First-principles data

ωB97M-V/SMD//B3LYP-D4 gives the first intermediate in the aqueous cleavage of the Ge-Ge bond of GeH(OH)2-GeH3 (a cluster model of germanium) by HF with H3O⁺ (3 further explicit waters, etchant at 1 mol/L, its parts already together, associative path; at this point: adduct) a Ge-Ge Wiberg bond order (bond to the leaving group) of 0.94, an intrinsic atomic orbital charge on the central Ge of 1.05 e, an intrinsic atomic orbital charge on the leaving Ge of 0.26 e and a Ge-F Wiberg bond order (new bond) of 0.26. ωB97M-V/SMD//B3LYP-D4 gives the second transition state in the aqueous cleavage of the Ge-Ge bond of Ge(OH)3-GeH3 (a cluster model of germanium) by OH⁻ with N(CH3)4⁺ (3 further explicit waters, etchant at 1 mol/L, its parts already together, associative path; at this point: Ge-Ge breaks) a Ge-Ge Wiberg bond order (bond to the leaving group) of 0.17, an intrinsic atomic orbital charge on the central Ge of 1.71 e and an intrinsic atomic orbital charge on the leaving Ge of -0.38 e.